crystal; symmetry; case; functional; remark; result
atomic C on the W(110) surface; -; 1.8 C atoms/nm², most stable site; rev-vdW-DF2; -; "lowest of the three vibrational frequencies of C (host atoms fixed) 184 cm-1; frequency ν of the second stiffest of the three localized C modes with the host held fixed 584 cm-1; highest of the three vibrational frequencies of C (host atoms fixed) 654 cm-1"
NH2/NH-terminated amorphous Si3N4 (4.3 NH2/nm², 4.3 NH/nm²); -; "reaction [C2H3O2]* + Mo(cht)(CO)3 → [C2H3O2]Mo(cht)(CO)2* + CO (Mo(cht)(CO)3 = tricarbonyl(cycloheptatriene)molybdenum) at a full inhibitor layer of acetic acid (bound by AcOH + NH2* → C2H3O2* + NH3; 4.3 per nm²), less one molecule per cell,, 1.16 nm² supercell, gas pressure 10 Pa"; transition-state theory on optB88-vdW//r²SCAN+rVV10; "not checked against measurements; an unconfirmed saddle; its edge-sharing tetrahedra may be unusually reactive; one patch of a glass that a learned potential made; the separated products may be too high; the slab has a lower form; with estimated vibrations"; "log10 of the net rate per site in s⁻¹ at 150 °C, for this reaction in the absence of competing ones -8.6; log10 of the net rate per site in s⁻¹ at 250 °C, for this reaction in the absence of competing ones -7.2; log10 of the net rate per site in s⁻¹ at 350 °C, for this reaction in the absence of competing ones -6.2"
otherwise H-covered 4H-SiC(000-1); -; "reaction SiHCl(g) → SiHCl* (addition to dangling bonds; the Si atom bridges the two sites) at two neighbouring top atoms (bare C and bare C), 0.98 nm² cell"; HSE06-D3(BJ)//r²SCAN+rVV10; "r2SCAN+rVV10 missed its lab check on barriers; a spin crossing wasn't calculated; the saddle may be that of another motion"; "transition-state energy relative to the adsorbed state 0.04 eV; saddle-point energy relative to the separated reactants -3.32 eV; barrier for the reverse reaction 1.84 eV"
low-density a-InGaZnO4 (ρ = 5.53 g/cm³); -; "In atom (bonded to 5 O; 3.46 Å from the defect) at an O vacancy holding one H (charge -1; as H on metal; the missing O was bonded to 1 In and 2 Ga; nearest metals Ga at 1.6 Å, In at 2.1 Å, Ga at 2.5 Å, Zn at 3.4 Å and In at 3.5 Å)"; HSE06 on r²SCAN geometries; "such values missed their lab check, which had only other elements; a learned potential made the glass; metals trap two of the electrons, and in HSE06 such forms are almost never as stable as charge +1; includes a lasting rearrangement of the glass"; C_Q(¹¹⁵In) 295 MHz
Ru(Me-amd)2(CO)2 adsorbed on Ru(0001); -; Me-amd: N,N'-dimethylacetamidinate; detailed balance with unit sticking on r²SCAN+rVV10//rev-vdW-DF2; the same calculation in rev-vdW-DF2 missed its lab check on binding energies; "base-10 logarithm of the desorption rate constant in s⁻¹ at 200 °C -22.0; base-10 logarithm of the desorption rate constant in s⁻¹ at 300 °C -14.0; base-10 logarithm of the desorption rate constant in s⁻¹ at 400 °C -8.4"
amorphous HfO2/amorphous SiO2 stack sandwiched between TiN(001) electrodes with 1.7 additional oxygen atoms/nm²; -; "N atom (bonded to 6 Ti at 2.00 to 2.21 Å; bonded to the added Ti; in the electrode's outer plane against the amorphous HfO2) at Ti on Hf's site (2.1 Å into the amorphous HfO2 from the electrode's outer plane) in a stack"; r2SCAN; "one small model of the interface; includes a wider rearrangement of the stack"; ground-state QTAIM charge of N -1.81 e
ScF3(100) at its fivefold site; -; reaction Sc* + F* + Al(CH3)3(g) → Sc(CH3)* + AlF(CH3)2(g) at a top Sc atom (originally bonded to 5 F), 1.62 nm² cell; ωB97M-V//r²SCAN+rVV10; "not checked against measurements; a state may be metastable"; reaction energy for uptake of the ligand 0.73 eV
wurtzite AlN; P63mc; vacancy of N, charge +1, atom: Al with 3 N at 1.87 to 1.88 Å, 1.9 Å from the defect; HSE06 ΔSCF on r²SCAN geometries; such values missed their lab check, which had only other elements; Al 2p core-level shift relative to the perfect crystal 0.78 eV
adsorbed Si2H6 on the silicon-terminated (210) surface of HfSi (indexed with b < c < a); -; -; RPBE//rev-vdW-DF2; the same calculation in rev-vdW-DF2 missed its lab check; "adsorbate binding energy (negative = attractive) -0.68 eV; energy of formation from SiH4(g) and H2(g) -0.56 eV"
diamond cubic Si; Fd-3m, no. 227; Si–Ge defect pair (Si_i–Ge_Si), charge +1, spin 1/2, about Cs symmetry, nucleus: Si with 6 Si at 2.41 to 2.53 Å, part of the defect and with the most spin; HSE06; "this charge is never the stable one; the isotropic part lacks core polarization"; "smallest-magnitude principal value of the ²⁹Si hyperfine tensor -46.5 MHz; middle principal silicon-29 HFC value by magnitude -46.5 MHz; ²⁹Si A-tensor eigenvalue of greatest magnitude -135 MHz"
α-Al2O3; R-3c; P on O's site, net spin 0 μB at charge +3 and 1 μB at charge +2, in a metastable form at charge +2; DD-r²SCAN; "it has rearranged away from the named sites; one charge is never the lowest (negative U); one vibration describes it poorly; such barriers missed their lab check, and real ones can be far lower"; "Marcus barrier height for electron trapping at the defect with charge +3 0.96 eV; Marcus hole-capture barrier, q = +2 2.10 eV"
dissociative ionization of gaseous Sn(OAc)2 by electron impact to give Sn(OAc), rearranged OAc⁺ and 2 outgoing electrons; -; -; ωB97M-V//ωB97X-D3(BJ); not checked against measurements; 0 K thermochemical threshold energy 11.87 eV
(101) surface of α-cristobalite SiO2 at a coverage of 4.9 NH2 nm⁻²; -; reaction N-H* + AlMe3 → N-AlMe2* + CH4 (first ligand exchange), in-plane supercell area of 1.63 nm²; r²SCAN+rVV10; the surface is metastable, as it has a lower form; "highest occupied level of the slab relative to the vacuum level after the reaction and removal of any gaseous product -6.05 eV; vacuum-aligned lowest empty level of the slab after reaction and purge of any gaseous product -0.74 eV; difference in surface-normal dipole per cell, reacted surface without any gaseous product minus the step's starting surface (positive towards the vacuum) -0.18 e Å"
gaseous RuCl4⁺; -; doublet, cation of: ruthenium tetrachloride; r²SCAN-D4//ωB97X-D3(BJ); -; E_elec(S = 3/2) − E_elec(S = 1/2) 0.18 eV
amorphous In-Ga-Zn-O (In:Ga:Zn = 2:2:1); -; no defects, quench #3; r²SCAN ΔSCF; "such values missed their lab check; a learned potential made the glass"; "avg. O 1s − In 3d BE separation shift (sample minus In2O3 crystal) 0.02 eV; change in mean [BE(O 1s) − BE(Ga 2p)] vs. crystalline β-Ga2O3 -0.42 eV; avg. O 1s − Zn 2p BE separation shift (sample minus ZnO crystal) -0.43 eV"
gas-phase reaction Re(CO)5 → Re(CO)4 + CO; -; -; ωB97M(2)//PBE0-D3(BJ); not checked against measurements; enthalpy of bond dissociation at 298 K 213.1 kJ/mol